- N on O's site near the interface of amorphous Al2O3 on bixbyite In2O3(001), 7.2 Å into the bixbyite In2O3 from interface 1: TASK (remark: one site in one model; a metastable level in HSE06; the defect moves or rebonds away from this site; includes a wider rearrangement of the stack; an unsure charge correction; the same calculation in HSE06 missed its lab check) charge-transition level (+4/+3) above the valence band edge of bixbyite In2O3 0.49 eV
- GaSb (F-43m), pulled along [100] under a steady isostatic pressure of 4 GPa, otherwise free to deform, stress and strain zeroed after pressurization: r2SCAN strain perpendicular to both the pulling direction and [010] at 1% axial extension -0.3 %, strain perpendicular to both the pulling direction and [010] at 2.5% axial extension -0.8 %, strain perpendicular to both the pulling direction and [010] at 5% axial extension -1.6 %, strain perpendicular to both the pulling direction and [010] at 7.5% axial extension -2.3 %, strain perpendicular to both the pulling direction and [010] at 10% axial extension -2.9 %, strain perpendicular to both the pulling direction and [010] at 12.5% axial extension -3.4 %
- NH2/NH-terminated a-Si3N4 (4.3 NH2 nm⁻², 4.3 NH nm⁻²), etch step (*N)2SiF2 + HF(g) → (*N)SiF3 + *NH (HF breaking the Si-N back bond; once the site has reacted with 1 HF), attack on the 1.72 Å bond of the Si with pre-reaction bonds to F (1.59, 1.60 Å) and N (1.72, 1.73 Å), in a cell of 1.16 nm²: r2SCAN+rVV10 (remark: its edge-sharing tetrahedra may be unusually reactive; one patch of a glass that a learned potential made; one site of one small amorphous model; the surface is metastable, as it has a lower form) change in the slab's outward dipole per simulation cell from the unreacted surface to the products before desorption -0.06 e Å
- a shorted capacitor of wurtzite Al0.67Sc0.33N (0001) between Mo(110) electrodes, 8 cation planes thick, ordered alloy with zigzag chains of the rarer cation, bcc Mo strained to fit the film, abrupt single-domain model, with Al in place of the metal of the electrode's first plane at its top interface, polarized toward the top interface: HSE06 band edges on the r2SCAN+rVV10 line-up (remark: this method missed its lab check; an electrode reconstructed) n-type Schottky barrier with polarisation pointing away from the interface 1.39 eV, Φ_n (P pointing toward the interface) 1.72 eV, hole injection barrier at the electrode from which the polarization points away 2.87 eV, hole injection barrier at the electrode to which the polarization points 2.54 eV
- hydrogen-terminated 4H-SiC(0001) surface, reaction Cl(g) + H* → HCl(g) (abstraction by a radical) at a surface Si atom, periodic cell with a 0.98 nm² cross section: r2SCAN+rVV10 (remark: this method missed its lab check on barriers; no saddle was found) barrier height relative to the starting point of the path 0.00 eV, overall barrier height including desorption, max(E_j − E_i) over all states i and later states j 0.27 eV
- trivalent silicon center (three Si-Si back bonds) plus added hydrogen near the (001) Si/HfSiO4 boundary, 0.7 Å beneath the top (001) surface of Si in contact with HfSiO4, interface 1: r2SCAN (remark: one site in one model; a lower structure may be missing; the same calculation in HSE06 missed its lab check) E_bind (E_F at Si VBM, relative to interstitial H at 7.9 Å depth in Si, positive = bound) 2.16 eV, E_bind w.r.t. interstitial H lying 7.9 Å into the Si (mid-gap Fermi energy in Si, positive for exothermic binding) 2.54 eV, binding energy with respect to the hydrogen interstitial 7.9 Å deep in the silicon (positive when bound) for a Fermi level at the silicon conduction band edge 2.42 eV
- m-ZrO2, S dopant on an O site (SO), charge +1, spin 1/2, on the O site with 3 Zr at a mean 2.09 Å, about C1 symmetry, nucleus: O with 3 Zr at 2.08 to 2.16 Å, 2.6 Å from the atom with the most spin: r2SCAN on HSE06 geometries (remark: this charge is never the stable one; in a test radical the isotropic part was over 25% off the all-electron value) isotropic ¹⁷O HFCC -7.05 MHz, A_dip(¹⁷O) (A∥ = A_iso + 2A_dip) -4.98 MHz
- amorphous Ga-Zn oxide (Ga:Zn = 5:1), Ga atom (bonded to 4 O; 3.26 Å from the defect) at an O vacancy (charge 0; the missing O was bonded to 3 Ga; nearest metals Ga at 1.4 Å, Ga at 1.6 Å, Ga at 2.6 Å, Ga at 3.3 Å and Ga at 3.3 Å): r2SCAN (remark: such values missed their lab check; a learned potential made the glass; includes a lasting rearrangement of the glass) ⁷¹Ga quadrupolar coupling constant C_Q 25.5 MHz, EFG tensor asymmetry 0.62